1. dissociation of LuH2⁻ into LuH and H⁻ in the gas phase: ωB97M-V//ωB97X-D3(BJ) (remark: not checked against measurements) fragmentation energy at 0 K 2.37 eV
2. BN monolayer on a polar CuInP2Se6 monolayer, √7×√7 on 1×1, 19° twist, polar layer lattice-matched by strain, its polarization P directed toward BN, contact at its Cu-side surface: optB86b-vdW (remark: not checked against measurements) interlayer cohesive energy 19.20 meV/Å^2, vertical distance between the nearest atomic planes of adjacent layers 3.430 angstrom, electrostatic potential jump across the slab, top minus bottom vacuum 0.499 V
3. gas-phase dissociative electron attachment e⁻ + SiF2(OEt) → SiF2⁻ + OEt: r2SCAN-D4//ωB97X-D3(BJ) (remark: not checked against measurements; a structure keeps a stray imaginary mode) thermodynamic energy threshold E_thr at 0 K 2.46 eV
4. tetragonal Ga3Nb5 [I4/mcm], geometry optimized at the r²SCAN level: r2SCAN + Boltzmann transport with a constant mean free path (remark: this method missed its lab check; may not be converged; the bands' parts of the mean Hall coefficient nearly cancel, so unequal scattering could change even its sign; so anisotropic that a polycrystal's value can lie far from the mean) Hall carrier density at 295 K from the absolute value of the average Hall coefficient 11.8 ×10²² cm⁻³, Hall mobility at 295 K normalized to a 1 nm mean free path 0.241 cm² V⁻¹ s⁻¹
5. the reactant complex of the gas-phase protolysis PtCl2(CO)2 + CH3OH → Pt(CH3O)Cl(CO)2 + HCl, singlet: r2SCAN-D4//ωB97X-D3(BJ) (remark: not checked against measurements) H(298 K) − ΣH(free reactants, 298 K) -23.7 kJ mol⁻¹
6. Ru(CH3C(O)CC(CH3)O)(acac)(CO)2 adsorbed on Ru/Si-terminated CsCl-type RuSi(110), acac: acetylacetonate: rev-vdW-DF2 net QTAIM charge on the adsorbate -2.37 e, work-function difference between the surface with and without the adsorbate, one adsorbate per 1.7 nm² -0.92 eV, upper end of the adsorbate's harmonic vibrational spectrum 3100 cm-1
7. IrF3⁻ + F dissociation channel of electron attachment to an isolated IrF4 molecule: B2GP-PLYP-D3(BJ)//ωB97X-D3(BJ) (remark: not checked against measurements; a ground state's spin is unsure) thermodynamic energy threshold E_thr at 0 K 0.85 eV
8. aqueous cleavage of the Si-O bond of Si(OH)3-OCH3 (a cluster model of deposited SiO2) by HF2⁻, 3 additional explicit H₂O, etchant at 1 mol L⁻¹, alternative pathway (associative) rather than the lowest found: PBE0-D3(BJ)/SMD//B3LYP-D4 (remark: this method missed its lab check) activation free energy at 25 °C (largest rise from the reactants or any earlier minimum) 64.0 kJ mol⁻¹
9. α-TeO2 [P41212], substitutional N on the O site: r2SCAN (remark: this charge state isn't settled) Bader charge of the N atom in charge state +5 0.52 e, Bader charge of the N atom in charge state +2 -0.41 e, Bader charge of the N atom in charge state -1 -1.50 e
10. gas-phase dissociative electron attachment e⁻ + ZrCl3(NEtMe) → ZrCl3 + NEtMe⁻: B2GP-PLYP-D3(BJ)//ωB97X-D3(BJ) (remark: not checked against measurements) thermodynamic energy threshold E_thr at 0 K 3.46 eV
11. Pca2_1 ZrO2:(Y,Ce) with 6.25% Y and 3.12% Ce on the cation sublattice and 1.56% charge-compensating V_O on the O sublattice, stress-free, Zr29Y2CeO63 SQS supercell, one configuration: HSE06 (remark: not checked against measurements) K_VRH 202 GPa, shear modulus G (VRH) 97 GPa
12. wurtzite AlN [P63mc], substitutional Cd on the Al site, charge state -1: HSE06 (remark: from a small supercell, whose images affect the defect strongly) smallest eigenvalue of the on-site force-constant matrix of Cd 13.9 eV/Å², on-site force constant of Cd along the intermediate principal axis 14.4 eV/Å², on-site force constant of Cd along the stiffest direction 14.4 eV/Å²